Calculated properties

* Fe6OF11 (Amm2): r2SCAN+U hole mass (along a) 6.0 m_e
* LaCuGe3 (P2/m): DFT-r2SCAN interband ε2 (3 eV) 15, interband ε2 (5 eV) 9.0
* Sc4MgCu (P4/mmm): DFT-r2SCAN interband ε2 (0.5 eV) 72, interband ε2 (0.75 eV) 45, interband ε2 (1 eV) 28, interband ε2 (1.25 eV) 23, interband ε2 (1.5 eV) 18, interband ε2 (2 eV) 16
* LiMo2O5(AsO4) (Pmmn): DFT-HSE06 theoretical band gap 4.27 eV
* Mg3PdCu (Cmcm): DFT-r2SCAN elastic constant (C11) 134 GPa, elastic constant (C12) 58.8 GPa, elastic constant (C13) 25.8 GPa, elastic constant (C22) 72.5 GPa, elastic constant (C23) 58.8 GPa, elastic constant (C33) 134 GPa
* Mg14FeVO16 (Pmmm): DFT-HSE06 theoretical band gap 3.21 eV
* AgCrZrS4 (Cm): DFT-r2SCAN mean spins with what they induce (Cr) 3 μB
* Cs2WSCl5 (I4mm): r2SCAN+U+rVV10 Neel temperature 2.8 K, mean field temperature 6.5 K, Curie Weiss temperature -5.1 K, magnon bandwidth 3.7 meV, fastest magnon speed 2.6 km/s
* Ac3Cu2MnO9 (P-3m1): r2SCAN+U quadrupole coupling size (Mn) 15.4 MHz, highest NQR line (Mn) 4.63 MHz
* K2SnSbH (P2_1/m): r2SCAN+rVV10 distance to the next valence band 1.03 eV
* ScRu2Ge2 (I4/mmm): DFT-r2SCAN quadrupole coupling size (Ru) 61.2 MHz, highest NQR line (Ru) 18.3 MHz, field gradient Vzz (Ge) 5.16 ×10²¹ V/m², field gradient's asymmetry (Ge) 0.00, quadrupole coupling size (Ge) 24.5 MHz, highest NQR line (Ge) 4.08 MHz
* CoNiIr2 (I-4m2): DFT-r2SCAN quadrupole coupling size (Ni) 1.30 MHz, highest NQR line (Ni) 0.721 MHz